Simulation summary

compound & symmetry & system & functional & calculated band gap [eV] & observed \\
\hline
AuGaCl4 & C2/m & - & r2SCAN+D3(BJ) & 1.33 & - \\
4H-ZnS & P63mc & started as P63mc (form 2) & TPSS & 2.45 & band gap = 3.85 eV (4H) \\
indium nitride & #216 & - & HSE03 & 0.23 & band gap = 0.61 eV (zincblende, direct) \\
BiSbTe3 & #11 & -0.5% biaxial strain in the (001) plane & HSE03 & 0.39 & - \\
BaSrHf2O6 & P4/mmm & at 5 GPa & PBE0 & 6.03 & - \\
RuCoGeSi & P4mm & - & DFT-PBEsol & 0.00 & - \\
spinel cadmium chromium sulfide & #227 & +2.25% biaxial strain in the (001) plane & RPBE & 0.68 & unstrained CdCr2S4 (spinel, Fd-3m): optical gap = 1.6 eV (298 K) \\
cubic strontium hafnate & - & - & DFT-HSE06 & 5.31 & band gap = 6.1 eV (cubic perovskite) \\
SnSi3Ge4 & #38 & - & rSCAN & 0.17 & - \\
MgZnGaAl3O8 & R3m & +1.6% biaxial strain in the (0001) plane & DFT-PBEsol & 3.68 & - \\
manganese(II) chloride & #12 & +0.75% shear strain between [100] and [010] & rev-vdW-DF2 & 1.68 & - \\
hafnium nitride & #186 & at 5 GPa & DFT-PBE & 0.00 & HfN (Fm-3m) at ambient pressure: band gap = 0 eV (a metal, no gap) \\